| Compound | Symmetry | Case | Functional | Remark | Result |
|---|---|---|---|---|---|
| Cs2ZnSi | Cmcm | -2% biaxial strain in the (001) plane | BEEF-vdW | - | hole mass (harmonic mean over directions) 0.610 m_e; energy relative to the unstrained cell 2.557 meV/atom; mean in-plane stress, positive in tension -0.482 GPa |
| Au₂SnF₈ | No. 2 | - | r2SCAN+D3(BJ) | doubtful | hole mass (harmonic mean over directions) 5.688 m_e |
| Cd2SbPO6 | Cmcm | - | r²SCAN | - | hole mass (harmonic mean over directions) 3.669 m_e |
| TiSOCl₆ | No. 2 | (001) plane strained biaxially by -1% | SOGGA11 | - | hole mass (harmonic mean over directions) 2.979 m_e |